{"formula": "SbAsO3", "sg": "P21/c", "case": "sheet, 2 layers", "xc": "HSE06+D3", "ionization potential [eV]": 6.54}
{"formula": "intermetallic Fe2Al (110)", "sg": "I4/mmm", "case": "10.1 Å slab", "xc": "SevenNet-l3i5 (machine-learned potential)", "surface energy [J/m2]": 1.69}
{"formula": "intermetallic Mo5Sn", "sg": "Cmmm", "xc": "mBEEF", "remark": "doubtful: it includes the strain energy of another functional's geometry", "E_form [eV/atom]": 0.14}
{"formula": "scandium zirconium selenide (Sc6ZrSe8)", "sg": "I4/mmm", "case": "Te at the Se position (6-fold site), 1 of 16 replaced", "xc": "PET-MAD-S 1.6 (machine-learned potential)", "substitutional energy [eV]": 1.47}